First-principles data

Calculations on Ba$_{6}$Ni$_{5}$O$_{15}$ [R32] with DFT (PBEsol) yield a maximum atom-resolved spin moment of 1.482 μ_B.